Within HSE06, S at the O position (SO) (3-fold site) in monoclinic HfMo$_{2}$O$_{8}$ (C2/c) (1/32 substitution) is found to have an a-axis length of 11.43 angstrom, a length of lattice vector b of 8.110 angstrom, a c-axis lattice parameter of 7.622 angstrom, an average distance from the dopant atom to the nearest neighboring atom of 2.253 angstrom and a volume change per atom of 3.828 %. Within r2SCAN+rVV10, Ni substituting for As in AsNbO4 (P-1) (1 in 6) (remark: doubtful: this method may have relaxed the cell to another structure than the given one) is found to have an a-axis length of 5.067 angstrom, a length of lattice vector b of 5.190 angstrom, a c-axis lattice parameter of 6.022 angstrom, a mean distance between the dopant and its 3 nearest neighbours of 1.959 angstrom and a volume change per atom of -10.20 %. As at the S position (AsS) (site 3 of 3) in Pb$_{6}$S$_{5}$Se (Pmmm) (1/10 substitution) was studied in r²SCAN, where its a-axis length equals 4.224 angstrom, its length of lattice vector b equals 6.010 angstrom, its c-axis lattice parameter equals 12.78 angstrom, its mean distance between the dopant and its 6 nearest neighbours equals 2.975 angstrom and its volume change per atom equals -0.357 %. A (001) film of WCr (about 12 Å thick) was studied in PBEsol, where its a-axis length equals 3.005 angstrom, its mean NN distance equals 2.528 angstrom and its thickness between the outermost atoms equals 10.06 angstrom. Within r²SCAN, AgCu$_{2}$I$_{4}$ (P$\bar{4}$2m) is found to have an a-axis length of 5.987 angstrom and a c-axis lattice parameter of 6.359 angstrom. Within r²SCAN, Al at the Sn position (AlSn) (site 1 of 3) in Ge$_{6}$SiSn$_{3}$ (Cm) (1/9 substitution) is found to have an a-axis length of 13.80 angstrom, a length of lattice vector b of 4.163 angstrom, a c-axis lattice parameter of 10.24 angstrom, a mean distance between the dopant and its 4 nearest neighbours of 2.479 angstrom and a volume change per atom of -1.292 %. Ta at the Hf position (TaHf) (site 2 of 2) in Bi$_{2}$Hf$_{3}$Pd$_{4}$Sb$_{2}$ (Fmm2) (1/9 substitution) was studied in r²SCAN, where its a-axis length equals 8.992 angstrom, its length of lattice vector b equals 8.993 angstrom, its c-axis lattice parameter equals 12.66 angstrom, its mean distance between the dopant and its 4 nearest neighbours equals 2.636 angstrom and its volume change per atom equals -0.345 %. Within r²SCAN, S at the F position (SF) in FO$_{3}$PSr (P2$_{1}$/c) (1/4 substitution) is found to have an a-axis length of 6.789 angstrom, a length of lattice vector b of 7.114 angstrom, a c-axis lattice parameter of 8.937 angstrom, an average distance from the dopant atom to the nearest neighboring atom of 2.062 angstrom and a volume change per atom of 5.395 %.